Simulation summary

Q: What does r2SCAN+D3(BJ) give for a sheet of BiSb5Te9 (space group Cm) (1 layer)?
A: The ionization potential (IP) is 5.13 eV.

Q: What does SevenNet-0 (machine-learned potential) give for neutral Ge_Si in ordered Ge1.5Si1.5N4 (space group R3) (28-atom supercell, elemental reference states)?
A: The defect formation enthalpy ΔHf is 2.23 eV.

Task: estimate the r²SCAN result for Pb_Li in lithium manganese fluoride (LiMnF3) (space group R-3) (1 out of 8).
Answer: cell length a 5.390 Å, lattice parameter c 13.86 Å, mean distance between the dopant and its 6 nearest neighbours 2.554 Å and relative change in volume per atom 6.264 %

Q: What does LDA give for the (10-10) surface of NiFe intermetallic (space group R-3m) (5.7-Å-thick slab)?
A: The WF is 4.65 eV.

Task: estimate the PBE result for an atomically thin sheet of AsGeSe.
Answer: ionization potential (IP) 5.63 eV

Task: estimate the HSE06@PBE result for N substituting for O (site 1 of 2) in Rb3TaO8 (space group I-42m) (1 in 16) (remark: doubtful).
Answer: calculated max. energy gap near EF 3.224 eV

In the lab, bulk InP (phase not stated) shows a band gap of 1.34 eV (ion-implanted).
Task: estimate the PBEsol result for the (001) surface of rock-salt InP (space group Fm-3m) (16.4 Å film).
Answer: calculated band-gap energy 0.00 eV

Task: estimate the PBE result for AsCd2Cl (space group P3m1).
Answer: lowest q = 0 optical phonon frequency ν_opt (minus sign if imaginary) 28.23 1/cm